Q: What does HSE (25% exact exchange in Si, 33% in Ge) defect energies with mass action give for germanium (dopant: gallium, concentration: 10^20.3 atoms/cm³, growth temperature: 550 °C) (remark: an upper limit)?
A: The base-10 logarithm of the compensating charge per cubic centimeter is 12.

Task: estimate the r2SCAN result for HfO2: monoclinic HfO2 with 1 Al and 1 H added, and 1 Hf and 2 O removed, structure 462991.
Answer: energy relative to the starting structure -3.53 eV

Q: What does RPBE give for Ag3Au on Au(111) at a strain of +2%, a temperature of 400 °C and a pressure of 10000 Pa?
A: The minimum energy change for swapping with a second-layer atom is -0.17 eV, the E_act for O + H is 0.62 eV and the ΔE‡(OH + H) is 0.38 eV.

Q: What does VASP (PBEsol) with Borisov's relation give for Al(0.3% Y) with Σ5(310) grain boundaries and 120 nm grain size?
A: The solute concentration in the bulk of the grains is 0.194 at%, the segregation energy (E_segr) is -1.34 eV and the log10 lifetime (h) is 3.61.

Q: What does HSE06 give for tetragonal InZnIO6 [P42nm, tetragonal]?
A: The calculated smallest direct gap is 2.45 eV.

Q: What does r2SCAN give for tetragonal Rh5Sc2B2Te [P4/mbm, tetragonal]?
A: The heat of formation is -0.78 eV atom⁻¹.

Q: What does r2SCAN give for monoclinic Mo2Tm2C3 [C2/m, monoclinic]?
A: The heat of formation is -0.47 eV atom⁻¹.

Q: What does r2SCAN give for MoP [P-6m2]?
A: The heat of formation is -0.71 eV atom⁻¹.

Task: estimate the HSE (33% exact exchange) defect energies in mass action result for CuI, doped with 10^18.5 cm⁻³ Zn, grown at 350 °C with anion share 0.6.
Answer: log10 of the free hole concentration p in cm⁻³ 19.44

Q: What does PBE give for tetragonal Sn4Ir4LaBa [P4mm, tetragonal]?
A: The calculated bandgap energy is 0.00 eV.

Q: What does r2SCAN give for rosiaite-type PbSb2O6 (face: (0 0 1))?
A: The proportion of the equilibrium crystal habit covered by {001} faces is 33 %.

Q: What does r2SCAN give for monoclinic Rh4P3Te5 [Pm, monoclinic]?
A: The total magnetic moment per atom is 0.00 Bohr magnetons per atom.